Computed values

PBE+D3(BJ) predicts that a Pb-for-In substitution (site 2 of 2) in BiIn2SbTe6 [Cm] (sublattice concentration 1/6) has a substitutional energy of 0.3 eV.